Simulation summary

| Crystal | Space group | System | Functional | Remark | Result | expt. |
|---|---|---|---|---|---|---|
| CsLi2O4RbZn2 | C222, no. 21 | under uniaxial strain of +2% in the [001] direction | MACE-MPA-0 (machine-learned potential) | - | E(ε) − E(0) 1.717 meV per atom; axial stress under uniaxial loading (tensile positive) 1.775 GPa | - |
| GeSi3Sn2 | I-4m2, no. 119 | - | GFN1-xTB (tight binding) | - | isotropic shear modulus μ (Hill approximation) 27.38 GPa; isotropic Young's modulus in the Voigt–Reuss–Hill (VRH) scheme 72.73 GPa; elastic stiffness c11 111.9 GPa; elastic stiffness c12 42.21 GPa; elastic stiffness c13 57.90 GPa; elastic stiffness c33 95.79 GPa | - |
| AsS4Sc | P-1, no. 2 | - | HSE06+D3(BJ) | - | atomic volume 21.5 Å³ per atom | - |
| Cd4SnTe5 | I4/mmm, no. 139 | - | r2SCAN+SOC | - | atomic volume 28.9 Å³ per atom | - |
| MnO4W | P-1, no. 2 | - | MACE-MPA-0 (machine-learned potential) | not the ground state; without LO-TO splitting | highest Γ-point phonon frequency 819 cm^-1 | MnO4W (P2/c): highest zone-centre phonon 885 cm⁻¹ (Raman and IR spectroscopy) |
| CsInO8W2 | P-3m1, no. 164 | (10-10) in-plane biaxial strain of -1% | PBEsol | without LO-TO splitting | highest Γ-point phonon frequency 1002 cm^-1 | - |
| CaLaMg6 | P-6m2, no. 187 | - | PBEsol | - | elastic stiffness c33 72.47 GPa; elastic stiffness c44 12.43 GPa; νH 0.406 | - |
| Pb4SeS2Te | Pmmm | - | PET-MAD-S 1.6 (machine-learned potential) | - | lowest optical phonon frequency at Γ (imaginary shown as negative) -73.79 cm^-1 | - |
| zinc-blende BeSe | F-43m | +3.38% shear strain between [001] and [110] | WC | - | E(ε) − E(0) 4.016 meV per atom; shear stress σs 2.236 GPa | - |
| CrMn2Pt | P4/mmm, no. 123 | - | r2SCAN | doubtful: it relaxed to a cell whose proportions differ from the given one's by over 8% | lowest optical phonon frequency at Γ (imaginary shown as negative) 117.9 cm^-1 | - |
| Li2TlAsI6 | R-3 | -1% uniaxial strain along [0001] | GW (G0W0 from PBE) | - | theoretical band-gap energy 2.85 eV | - |
| B6Hf2Sc | P6/mmm, no. 191 | - | WC | - | atomic volume 9.8 Å³ per atom | - |
| MgS3Zn2 | P3m1, no. 156 | - | M06-HF | - | theoretical band-gap energy 8.49 eV | - |
| In2AlN3 | P-3m1 | -1.6% biaxial strain in the (0001) plane | r2SCAN | - | lattice constant a 3.100 angstrom; lattice constant c 7.861 angstrom; calculated density 7.580 g/cc; mean NN distance 2.184 angstrom; smallest first-neighbour distance of indium 2.267 angstrom; longest In bond length in the first coordination shell 2.296 angstrom | - |
| Al6As3NP2 | P3m1, no. 156 | - | PBEsol | - | elastic stiffness c44 33.37 GPa; νH 0.369; HV (empirical estimate) 3.647 GPa; polycrystalline longitudinal sound velocity 6.011 km/s; transverse sound velocity vt of the polycrystalline aggregate 2.734 km/s; Debye temperature from elastic constants 339.1 K | - |
| LaPPd | I4_1md, no. 109 | - | BEEF-vdW | without LO-TO splitting | highest Γ-point phonon frequency 296 cm^-1 | - |